{"compound": "trigonal Mn₂GeTaSe₆", "space_group": "P312", "method": "r²SCAN+rVV10", "remark": "the magnetic order is undecided", "maximum on-site magnetic moment [μ_B]": 4.41, "μ0M [T]": 0.04, "absolute value of the spin polarization at EF [%]": 19, "lowest energy among non-FM spin configurations, referenced to FM [meV per magnetic atom]": -77}
{"compound": "tetragonal Li₂Se (lithium selenide)", "space_group": "I4/mmm", "method": "DFT-r2SCAN", "density [g/cm³]": 2.91, "E_hull (compound itself excluded from the hull) [meV/atom]": 39, "E_coh [eV/atom]": 3.28, "expt.": "Li2Se (Fm-3m): density = 2.91 g/cm³, cohesive energy = 3.34 eV per atom (heats of formation)"}
{"compound": "Na2VCoH6", "space_group": "Fm-3m", "system": "(311) surface", "method": "r²SCAN+rVV10", "E_surf [J/m2]": 0.97}
{"compound": "MnO2", "space_group": "I4/m", "method": "DFT-HSE06", "theoretical band gap [eV]": 3.05, "expt.": "band gap = 1.3 eV (α)"}
{"compound": "monoclinic AgPtSe₂", "space_group": "C2/m", "method": "r²SCAN+rVV10", "total magnetic moment per atom [Bohr magnetons per atom]": 0.00}
{"compound": "cubic AgI (silver iodide)", "space_group": "F-43m", "method": "r²SCAN+rVV10", "compression modulus [GPa]": 32, "expt.": "bulk modulus = 24.3 GPa (zincblende)"}
{"compound": "monoclinic V₂OCl₄", "space_group": "C2/m", "method": "HSE06+D3", "total magnetic moment per atom [Bohr magnetons per atom]": 0.00}
{"compound": "cubic Ba₃SbI₃", "space_group": "Pm-3m", "system": "(100) face", "method": "DFT-r2SCAN", "E_surf [J/m2]": 0.22}
{"compound": "trigonal KClO₃ (chlorate of potash)", "space_group": "P3m1", "method": "DFT-r2SCAN", "ε∞ (r2SCAN)": 2.21}
{"compound": "Co2B", "space_group": "I4/mcm", "method": "DFT-r2SCAN", "total magnetic moment per atom [Bohr magnetons per atom]": 0.89, "expt.": "saturation moment per atom = 0.507 μB (Al2Cu type, bulk magnetic measurements)"}
{"compound": "tetragonal Co₄PdS₅", "space_group": "I-4", "system": "double counting: fixed, bands: pbesol, kelvin: 600", "method": "PBEsol+DMFT at 600 K with a fixed double counting, paramagnetic", "Eg (DMFT, paramagnetic) [eV]": 0.0, "mass renormalisation factor within DMFT": 1.35, "Sommerfeld parameter γ per f.u. in dynamical mean-field theory (DMFT) [mJ/(mol K²)]": 27.9, "largest dynamically screened local magnetic moment along a single axis in the paramagnetic phase (DMFT) [μ_B]": 0.22, "largest instantaneous local magnetic moment along one axis from DMFT [μ_B]": 1.46}
{"compound": "tetragonal Fe₆CoPt", "space_group": "P4/mmm", "system": "double counting: fixed, bands: pbesol, kelvin: 600", "method": "PBEsol+DMFT at 600 K with a fixed double counting, paramagnetic", "Eg (DMFT, paramagnetic) [eV]": 0.0, "largest dynamically screened local magnetic moment along a single axis in the paramagnetic phase (DMFT) [μ_B]": 2.32, "largest instantaneous local magnetic moment along one axis from DMFT [μ_B]": 2.63}